Simulation summary

diamond(111), with one H on each top C atom, after replacing 4.6 H per nm² by F, 0.88 nm^2 surface supercell | r²SCAN+rVV10 (remark: from a provisional projection) | average ICOHP of the F-C bonds for added F coordinated to 1 C: -10.68 eV | avg. F-C bond order from ICOBI, added F on 1 C: 0.82